Calculated properties

## CuAsTeSe (P21/m, No. 11)
r2SCAN results
bulk elastic modulus: 28 GPa

## GaBaTlTe5 (I4/mcm, No. 140)
r2SCAN+rVV10 results
bulk elastic modulus: 31 GPa

## MgZnNi3O8 (R-3m)
r2SCAN+U results
bulk elastic modulus: 117 GPa

## CdCsSb (P4/nmm, No. 129)
r2SCAN+rVV10 results
bulk elastic modulus: 22 GPa